DFT results

crystal	symmetry	system	method	calculated band gap [eV]
aluminum tantalate	No. 13	(001) surface, 4.9 Å thick film	PBEsol	2.71